Calculated properties

Task: estimate the r2SCAN result for ScRuP (P-62m) (remark: without LO-TO splitting).
Answer: top optical phonon 373 cm⁻¹

Q: What does r²SCAN+rVV10 give for Ca2ZnBi2 (Cmc21) (remark: without LO-TO splitting)?
A: The top optical phonon is 234 cm⁻¹.

Task: estimate the r2SCAN result for CaS3O10 (P21/c) (remark: without LO-TO splitting).
Answer: top optical phonon 1403 cm⁻¹

Task: estimate the r2SCAN result for LiGdCl4 (I41/a) (remark: without LO-TO splitting).
Answer: top optical phonon 346 cm⁻¹